First-principles data

With transition-state theory on RPBE//r2SCAN+rVV10, we obtain for the reaction B-O-H* + ZrCl4 → B-O-ZrCl3* + HCl (next cycle's ligand exchange; following O-H* + BCl3 → O-BCl2* + HCl and then O-BCl2* + H2O → O-BCl(OH)* + HCl and then O-BCl(OH)* + H2O → O-B(OH)2* + HCl; the grafted B is bonded to one O of the surface) on α-cristobalite SiO2(101) surface with 4.9 single silanol groups/nm² (1.63 nm² cell) (remark: r2SCAN+rVV10 missed its lab check on barriers) a log10(r/s⁻¹) per free site from the gas at 1 Torr and 200 °C of -7.4, a log10(r/s⁻¹) per free site from the gas at 1 Torr and 300 °C of -6.0 and a log10(r/s⁻¹) per free site from the gas at 1 Torr and 400 °C of -5.0.
With transition-state theory on rev-vdW-DF2//r2SCAN+rVV10, we obtain for the etch step CCl4(g) → CCl3 (on 1 Si) + Cl (on 1 Si) (CCl4 breaking its C-Cl bond) on clean Si(111) (2×2) surface with adatoms and rest atoms (1.54 nm² cell) (remark: not checked against measurements) a log10(rate/s⁻¹) per free site, from the gas at 1 Torr and 600 °C of 4.4, a log10 k (k in s⁻¹) at 25 °C, starting from the adsorbed state of 10.0, a log10 k (k in s⁻¹) at 250 °C, starting from the adsorbed state of 11.1 and a log10 k (k in s⁻¹) at 600 °C, starting from the adsorbed state of 11.7.